Calculated properties

monoclinic ordered TiGe0.5Si1.5 (#5), (100)-oriented surface, 4.2 Å slab by MACE-MPA-0 (machine-learned potential) -> surface energy σ 1.43 J/m2
tetragonal ordered Sn0.5Ge0.5O2 (#113), (100)-oriented surface, 9.3 Å slab by GGA-PBE -> surface energy σ 0.89 J/m2